- Ta₂CrFe₃ [R3̄m, No. 166], neutral tantalum-on-chromium antisite, 24-atom supercell, referenced to the pure elements: HSE06 (remark: doubtful: it includes the strain energy of another functional's geometry) defect formation enthalpy ΔH_f 0.11 eV
- AgGeAsO₅ [C2/c, No. 15], neutral germanium vacancy, 32-atom supercell, referenced to the pure elements: PBEsol defect formation enthalpy ΔH_f 7.19 eV
- K3AuSe2 [R-3c], neutral Se-on-Au antisite, 24-atom cell, from the pure elements: r2SCAN defect formation enthalpy ΔH_f 0.96 eV
- Cs₃KCl₄ [Cmmm, No. 65], neutral cesium-on-potassium antisite, 32-atom supercell, referenced to the pure elements: PET-OMat-S (machine-learned potential) defect formation enthalpy ΔH_f -0.14 eV
- SrScPt₂In [I4̄m2, No. 119], neutral platinum vacancy, 25-atom supercell, referenced to the pure elements: HSE06 (remark: doubtful: it includes the strain energy of another functional's geometry) defect formation enthalpy ΔH_f 2.70 eV
- In2GaAlTe4 [I-42m], neutral Te-on-Ga antisite, 32-atom cell, from the pure elements: PET-OMat-S (machine-learned potential) defect formation enthalpy ΔH_f 1.95 eV
- Ti₅MoC₄Si₂ [P3m1, No. 156], neutral silicon vacancy (next to 6 Ti), 48-atom supercell, referenced to the pure elements: r2SCAN defect formation enthalpy ΔH_f 2.12 eV
- PbCdSeTe [P1], neutral Te-on-Cd antisite (site 2 of 3), 36-atom cell, from the pure elements: r2SCAN+rVV10 (remark: doubtful: it includes the strain energy of another functional's geometry) defect formation enthalpy ΔH_f 1.67 eV
- MgCdZn₆S₈ [P4̄2m, No. 111], neutral zinc vacancy (site 3 of 3), 32-atom supercell, referenced to the pure elements: LDA (remark: doubtful: it includes the strain energy of another functional's geometry) defect formation enthalpy ΔH_f 4.30 eV
- Sc₃GaAl₂N₆ [P3̄m1, No. 164], neutral scandium-on-gallium antisite, 48-atom supercell, referenced to the pure elements: LDA (remark: doubtful: it includes the strain energy of another functional's geometry) defect formation enthalpy ΔH_f -3.95 eV
- Hf₄AlC₂Se [P6̄m2, No. 187], neutral selenium-on-carbon antisite, 32-atom supercell, referenced to the pure elements: PET-MAD-S 1.6 (machine-learned potential) defect formation enthalpy ΔH_f 2.30 eV
- NbWTe4 [P-3m1], neutral W vacancy, 48-atom cell, from the pure elements: r2SCAN+SOC (remark: doubtful: it includes the strain energy of another functional's geometry) defect formation enthalpy ΔH_f 2.26 eV
- Zn₃Al₂Zr₃N₈ [Cm, No. 8], neutral zirconium vacancy (site 2 of 2), 32-atom supercell, referenced to the pure elements: HSE06 (remark: doubtful: it includes the strain energy of another functional's geometry) defect formation enthalpy ΔH_f 10.48 eV
- RbCuF₃ [P4/mbm, No. 127], neutral rubidium self-interstitial, 30-atom supercell, referenced to the pure elements: r2SCAN+D4+SOC (remark: doubtful: it includes the strain energy of another functional's geometry) defect formation enthalpy ΔH_f 1.36 eV
- In₄Ga₃AlSb₈ [Cm, No. 8], neutral indium-on-gallium antisite (site 3 of 3), 32-atom supercell, referenced to the pure elements: r2SCAN defect formation enthalpy ΔH_f -0.08 eV
- La₂Pd₄Ga₃Si [C222, No. 21], neutral palladium vacancy (site 3 of 3), 30-atom supercell, referenced to the pure elements: r2SCAN defect formation enthalpy ΔH_f 2.06 eV
- Ni₈Ge [I4/mmm, No. 139], neutral nickel vacancy (next to 1 Ge and 11 Ni), 27-atom cell, Ge-rich growth conditions: PET-OMat-S (machine-learned potential) defect formation enthalpy ΔH_f 1.37 eV
- Fr₄ZnP₂ [R3̄m, No. 166], neutral francium vacancy (6-fold site), 28-atom supercell, referenced to the pure elements: TM (remark: doubtful: it includes the strain energy of another functional's geometry) defect formation enthalpy ΔH_f 1.64 eV
- Mg₉In₂Sn [P4/mmm, No. 123], neutral magnesium vacancy (site 2 of 4), 24-atom supercell, referenced to the pure elements: OFR2 (remark: doubtful: it includes the strain energy of another functional's geometry) defect formation enthalpy ΔH_f 0.85 eV
- Ti₂Nb₂C₃ [P1̄, No. 2], neutral niobium-on-titanium antisite, 28-atom supercell, referenced to the pure elements: HSE06 (remark: doubtful: it includes the strain energy of another functional's geometry) defect formation enthalpy ΔH_f 0.27 eV
- Sc₃Al₃N₂O₆ [C2/m, No. 12], neutral scandium vacancy (6-fold site), 28-atom supercell, referenced to the pure elements: PBEsol defect formation enthalpy ΔH_f 10.08 eV
- Sc₂PdCu [P4/mmm, No. 123], neutral scandium vacancy, 32-atom supercell, referenced to the pure elements: SevenNet-l3i5 (machine-learned potential) defect formation enthalpy ΔH_f 1.96 eV
- BaPdTe [P63/mmc], neutral Pd vacancy, 24-atom cell, from the pure elements: PET-OMat-S (machine-learned potential) defect formation enthalpy ΔH_f 0.20 eV
- Y6PdIn2 [P-62m], neutral In interstitial, 27-atom cell, from the pure elements: PBEsol defect formation enthalpy ΔH_f 0.35 eV